Q: What does DFT-r2SCAN give for rhombohedral magnesium palladium copper antimonide (Mg$_{2}$Pd$_{4}$CuSb) [#166]?
A: The main component V$_{zz}$ of the EFG tensor at Mg is 0.41 ×10²¹ V/m², the (V$_{xx}$ − V$_{yy}$)/V$_{zz}$ at the Mg site is 0.00, the absolute value of the nuclear quadrupole coupling constant of magnesium is 1.96 MHz, the frequency of the uppermost Mg NQR line is 0.589 MHz, the main component V$_{zz}$ of the EFG tensor at Cu is -0.73 ×10²¹ V/m² and the (V$_{xx}$ − V$_{yy}$)/V$_{zz}$ at the Cu site is 0.00.

Task: estimate the DFT-r2SCAN result for Pd12Ga3Sb [P4/mmm].
Answer: main component V$_{zz}$ of the EFG tensor at Sb 2.65 ×10²¹ V/m², (V$_{xx}$ − V$_{yy}$)/V$_{zz}$ at the Sb site 0.00, absolute value of the nuclear quadrupole coupling constant of antimony 34.8 MHz and frequency of the uppermost Sb NQR line 10.4 MHz

Task: estimate the DFT-r2SCAN result for orthorhombic Ni-Cu compound NiCu$_{3}$ [#65].
Answer: main component V$_{zz}$ of the EFG tensor at Ni 0.76 ×10²¹ V/m², (V$_{xx}$ − V$_{yy}$)/V$_{zz}$ at the Ni site 0.34, absolute value of the nuclear quadrupole coupling constant of nickel 2.96 MHz and frequency of the uppermost Ni NQR line 1.51 MHz

Q: What does DFT-r2SCAN give for cubic Sc-Rh-Al compound Sc$_{4}$RhAl [#216]?
A: The main component V$_{zz}$ of the EFG tensor at Rh is 10.8 ×10²¹ V/m², the (V$_{xx}$ − V$_{yy}$)/V$_{zz}$ at the Rh site is 0.00, the main component V$_{zz}$ of the EFG tensor at Al is 1.26 ×10²¹ V/m², the (V$_{xx}$ − V$_{yy}$)/V$_{zz}$ at the Al site is 0.00, the absolute value of the nuclear quadrupole coupling constant of aluminum is 4.47 MHz and the frequency of the uppermost Al NQR line is 1.34 MHz.